crystal, symmetry, case, functional, remark, E_form [eV]
AuLaS2, No. 51, "neutral native S interstitial, supercell size: 32 atoms, reference: pure elements", DFT (PBEsol), -, 0.37
cubic Laves phase Fe2Yb, -, "neutral Yb vacancy defect, Yb-rich environment, 24 atoms per supercell", DFT (PBEsol), -, 2.37
Al6Ni, No. 148, "neutral Al vacancy defect, Ni-rich environment, 63 atoms per supercell", OFR2, doubtful: it includes the strain energy of another functional's geometry, 0.57
Zr2O, P312, "neutral O vacancy (site 3 of 5), 36-atom cell, Zr-rich", r2SCAN+D3(BJ), -, -0.71